At the r2SCAN+rVV10 level, Ga(iPr)3 adsorbed on hydroxylated α-Al2O3(0001), with 15.3 bridging OH per nm² (undissociated, 0.73 molecules/nm²) shows a shortest adsorbate–surface Ga–O distance of 2.28 angstrom and a largest adsorption-induced change in Ga-C bond length of 0.058 angstrom.